Q: What does LAK with a full core hole on r2SCAN geometries give for an O atom (neighbours Ga at 1.96 Å (which has 4 O), Zn at 2.02 Å (4 O), Ga at 2.07 Å (4 O), Zn at 2.10 Å (4 O); 2.48 Å from the defect) at an O vacancy (charge +2; the missing O was bonded to 1 Ga and 3 Zn; nearest metals Ga at 2.1 Å, Zn at 2.3 Å, Zn at 2.4 Å, Zn at 2.5 Å and Zn at 3.2 Å) in amorphous Ga-Zn oxide (Ga:Zn = 1:2) (1 eV broadening, energy scale calibrated to ZnO's measured peak) (remark: such values missed their lab check; a learned potential made the glass)?
A: The onset energy of the oxygen K-edge NEXAFS spectrum at the 0.25 Mb level is 532.28 eV, the intensity-weighted mean energy of the O K-edge absorption (528–548 eV) is 538.27 eV, the oxygen K-edge absorption peak energy (1st of 3 peaks) is 534.3 eV, the O K-edge photoabsorption peak location (no. 2 of 3) is 536.1 eV and the O K-edge absorption peak energy (3rd of 3 peaks) is 543.7 eV.

Q: What does r2SCAN with a full core hole give for an O atom (neighbours Zn at 2.01 Å (which has 5 O), Zn at 2.07 Å (4 O), In at 2.11 Å (5 O), Zn at 2.13 Å (5 O)) in amorphous In-Ga-Zn oxide (In:Ga:Zn = 3:1:1) (defect-free, quenched sample 8, 1 eV broadening, energy scale calibrated to ZnO's measured peak) (remark: such values missed their lab check; a learned potential made the glass)?
A: The onset energy of the oxygen K-edge NEXAFS spectrum at the 0.25 Mb level is 531.66 eV, the intensity-weighted mean energy of the O K-edge absorption (528–548 eV) is 538.59 eV, the oxygen K-edge absorption peak energy (1st of 4 peaks) is 534.0 eV, the O K-edge photoabsorption peak location (no. 2 of 4) is 537.9 eV, the O K-edge absorption peak energy (3rd of 4 peaks) is 544.3 eV and the oxygen K-edge absorption peak energy (4th of 4 peaks) is 546.4 eV.

Task: estimate the r2SCAN with a full core hole result for an O atom (neighbours Ga at 1.84 Å (which has 4 O), Ga at 1.91 Å (4 O), Ga at 1.94 Å (3 O); 2.43 Å from the defect) at an O vacancy (charge 0; the missing O was bonded to 2 In and 1 Ga; nearest metals Ga at 1.4 Å, In at 2.1 Å, In at 2.5 Å, Ga at 2.9 Å and Ga at 3.3 Å) in a-In-Ga-O (cation ratio In:Ga = 1:2) (broadened by 1 eV, energy scale aligned to the experimental peak of ZnO) (remark: such values missed their lab check; a learned potential made the glass).
Answer: onset energy of the oxygen K-edge NEXAFS spectrum at the 0.25 Mb level 532.85 eV, intensity-weighted mean energy of the O K-edge absorption (528–548 eV) 538.69 eV, oxygen K-edge absorption peak energy (1st of 2 peaks) 534.7 eV and O K-edge photoabsorption peak location (no. 2 of 2) 537.5 eV

Task: estimate the LAK with a full core hole on r2SCAN geometries result for a random O atom in amorphous In-Ga-Zn-O (In:Ga:Zn = 1:3:2) (defect-free) (remark: such values missed their lab check; a learned potential made the glass).
Answer: ⟨E<sub>onset</sub>⟩ of O K-edge XAS over the 4 sites bound to 1 Ga and 2 Zn (σ = 0.25 Mb, 1 eV smearing, energy scale set by the measured ZnO peak) 532.12 eV, ⟨E<sub>onset</sub>⟩ of O K-edge XAS over the 3 sites bound to 1 Ga and 3 Zn (σ = 0.25 Mb, 1 eV smearing, energy scale set by the measured ZnO peak) 532.39 eV, ⟨E<sub>onset</sub>⟩ of O K-edge XAS over the 4 sites bound to 2 In and 1 Ga (σ = 0.25 Mb, 1 eV smearing, energy scale set by the measured ZnO peak) 531.55 eV, ⟨E<sub>onset</sub>⟩ of O K-edge XAS over the 7 sites bound to 1 In and 2 Ga (σ = 0.25 Mb, 1 eV smearing, energy scale set by the measured ZnO peak) 532.30 eV, O K-edge XAS onset energy averaged over the 5 sites coordinated by 1 In, 1 Ga and 1 Zn (at a cross section of 0.25 Mb, broadened by 1 eV, aligned to the experimental ZnO peak) 531.92 eV and ⟨E<sub>onset</sub>⟩ of O K-edge XAS over the 3 sites bound to 1 In and 3 Zn (σ = 0.25 Mb, 1 eV smearing, energy scale set by the measured ZnO peak) 531.84 eV

Q: What does r2SCAN with a full core hole give for an O atom (of a hydroxyl; neighbours Zn at 2.04 Å (which has 5 O), In at 2.22 Å (6 O); H at 0.972 Å; 0.97 Å from the defect) at interstitial H (charge +1; as a hydroxyl; nearest metals Zn at 2.5 Å, Ga at 2.6 Å, In at 2.6 Å, Zn at 2.9 Å and In at 3.1 Å) in a-InGaZnO<sub>4</sub> obtained at a quenching rate of 270 K ps⁻¹ (broadened by 1 eV, energy scale aligned to the experimental peak of ZnO) (remark: such values missed their lab check; a learned potential made the glass)?
A: The onset energy of the oxygen K-edge NEXAFS spectrum at the 0.25 Mb level is 532.98 eV, the intensity-weighted mean energy of the O K-edge absorption (528–548 eV) is 539.02 eV, the oxygen K-edge absorption peak energy (1st of 2 peaks) is 535.6 eV and the O K-edge photoabsorption peak location (no. 2 of 2) is 537.8 eV.

Task: estimate the r2SCAN with a full core hole result for an O atom (neighbours Ga at 1.84 Å (which has 4 O), Ga at 1.95 Å (5 O), Ga at 2.06 Å (5 O); 3.13 Å from the defect) at an O vacancy (charge 0; the missing O was bonded to 1 In, 1 Ga and 1 Zn; nearest metals Ga at 1.5 Å, In at 1.6 Å, Zn at 2.2 Å, Ga at 3.3 Å and Ga at 3.6 Å) in amorphous In-Ga-Zn-O (In:Ga:Zn = 1:4:1) (broadened by 1 eV, energy scale aligned to the experimental peak of ZnO) (remark: such values missed their lab check; a learned potential made the glass).
Answer: onset energy of the oxygen K-edge NEXAFS spectrum at the 0.25 Mb level 532.41 eV, intensity-weighted mean energy of the O K-edge absorption (528–548 eV) 538.62 eV, oxygen K-edge absorption peak energy (1st of 4 peaks) 534.5 eV, O K-edge photoabsorption peak location (no. 2 of 4) 537.6 eV, O K-edge absorption peak energy (3rd of 4 peaks) 540.9 eV and oxygen K-edge absorption peak energy (4th of 4 peaks) 543.8 eV

Q: What does LAK with a full core hole on r2SCAN geometries give for an O atom (of a hydroxyl; neighbours In at 2.26 Å (which has 5 O), In at 2.27 Å (6 O), In at 2.37 Å (6 O); H at 0.978 Å; 0.98 Å from the defect) at interstitial H (charge +1; as a hydroxyl; nearest metals In at 2.6 Å, In at 2.7 Å, In at 2.7 Å, In at 2.8 Å and In at 2.9 Å) in a-In-Zn-O (cation ratio In:Zn = 1:1) (broadened by 1 eV, energy scale aligned to the experimental peak of ZnO) (remark: such values missed their lab check; a learned potential made the glass)?
A: The onset energy of the oxygen K-edge NEXAFS spectrum at the 0.25 Mb level is 533.37 eV, the intensity-weighted mean energy of the O K-edge absorption (528–548 eV) is 538.91 eV, the oxygen K-edge absorption peak energy (1st of 2 peaks) is 535.1 eV and the O K-edge photoabsorption peak location (no. 2 of 2) is 538.7 eV.

Q: What does r2SCAN with half a core hole give for an O atom (neighbours Ga at 1.81 Å (which has 4 O), Ga at 1.89 Å (5 O), Ga at 2.19 Å (5 O)) in amorphous form of Ga<sub>2</sub>O<sub>3</sub> (defect-free, melt-quenched sample 6, broadened by 1 eV, energy scale aligned to the experimental peak of ZnO) (remark: such values missed their lab check; a learned potential made the glass)?
A: The onset energy of the oxygen K-edge NEXAFS spectrum at the 0.25 Mb level is 531.91 eV, the intensity-weighted mean energy of the O K-edge absorption (528–548 eV) is 539.31 eV, the oxygen K-edge absorption peak energy (1st of 3 peaks) is 534.1 eV, the O K-edge photoabsorption peak location (no. 2 of 3) is 538.6 eV and the O K-edge absorption peak energy (3rd of 3 peaks) is 541.6 eV.

Task: estimate the LAK with a full core hole on r2SCAN geometries result for an O atom (of a hydroxyl; neighbours Ga at 1.87 Å (which has 4 O), In at 2.07 Å (6 O); H at 1.019 Å; 1.02 Å from the defect) at interstitial H (charge +1; as a hydroxyl; nearest metals Ga at 2.4 Å, In at 2.6 Å, In at 2.9 Å, In at 2.9 Å and In at 3.1 Å) in amorphous In-Ga-Zn-O (In:Ga:Zn = 3:2:1) (broadened by 1 eV, energy scale aligned to the experimental peak of ZnO) (remark: such values missed their lab check; a learned potential made the glass; includes a lasting rearrangement of the glass).
Answer: onset energy of the oxygen K-edge NEXAFS spectrum at the 0.25 Mb level 533.37 eV, intensity-weighted mean energy of the O K-edge absorption (528–548 eV) 539.74 eV, oxygen K-edge absorption peak energy (1st of 2 peaks) 536.0 eV and O K-edge photoabsorption peak location (no. 2 of 2) 538.9 eV

Task: estimate the LAK with a full core hole on r2SCAN geometries result for an O atom (neighbours Ga at 1.88 Å (which has 4 O), Zn at 1.95 Å (4 O), Zn at 1.99 Å (4 O), Zn at 2.01 Å (5 O)) in a-Ga-Zn-O (cation ratio Ga:Zn = 1:5) (defect-free, melt-quenched sample 3, broadened by 1 eV, energy scale aligned to the experimental peak of ZnO) (remark: such values missed their lab check; a learned potential made the glass).
Answer: onset energy of the oxygen K-edge NEXAFS spectrum at the 0.25 Mb level 532.52 eV, intensity-weighted mean energy of the O K-edge absorption (528–548 eV) 539.10 eV, oxygen K-edge absorption peak energy (1st of 3 peaks) 534.4 eV, O K-edge photoabsorption peak location (no. 2 of 3) 538.0 eV and O K-edge absorption peak energy (3rd of 3 peaks) 544.7 eV

Task: estimate the r2SCAN with half a core hole result for an O atom (neighbours Zn at 1.83 Å (which has 4 O), Zn at 1.89 Å (4 O), Zn at 1.95 Å (4 O), Zn at 2.13 Å (5 O)) in amorphous In-Zn oxide (In:Zn = 1:2) (defect-free, quenched sample 6, 1 eV broadening, energy scale calibrated to ZnO's measured peak) (remark: such values missed their lab check; a learned potential made the glass).
Answer: onset energy of the oxygen K-edge NEXAFS spectrum at the 0.25 Mb level 532.25 eV, intensity-weighted mean energy of the O K-edge absorption (528–548 eV) 539.09 eV, oxygen K-edge absorption peak energy (1st of 4 peaks) 534.8 eV, O K-edge photoabsorption peak location (no. 2 of 4) 537.0 eV, O K-edge absorption peak energy (3rd of 4 peaks) 542.3 eV and oxygen K-edge absorption peak energy (4th of 4 peaks) 545.0 eV

Q: What does r2SCAN with half a core hole give for an O atom (neighbours Ga at 1.98 Å (which has 5 O), Zn at 2.02 Å (6 O), In at 2.22 Å (5 O), In at 2.30 Å (6 O)) in amorphous In-Ga-Zn oxide (In:Ga:Zn = 2:1:3) (defect-free, quenched sample 3, 1 eV broadening, energy scale calibrated to ZnO's measured peak) (remark: such values missed their lab check; a learned potential made the glass)?
A: The onset energy of the oxygen K-edge NEXAFS spectrum at the 0.25 Mb level is 531.58 eV, the intensity-weighted mean energy of the O K-edge absorption (528–548 eV) is 538.74 eV, the oxygen K-edge absorption peak energy (1st of 4 peaks) is 533.0 eV, the O K-edge photoabsorption peak location (no. 2 of 4) is 535.3 eV, the O K-edge absorption peak energy (3rd of 4 peaks) is 539.4 eV and the oxygen K-edge absorption peak energy (4th of 4 peaks) is 543.7 eV.